Simulation summary

At the r2SCAN+rVV10 level, monoclinic C$_8$H$_{32}$B$_6$CrO$_2$ (space group #14) (remark: not the ground state) shows a frequency of the lowest Γ-point optical mode (negative values denote imaginary frequencies) of 28.91 cm^-1.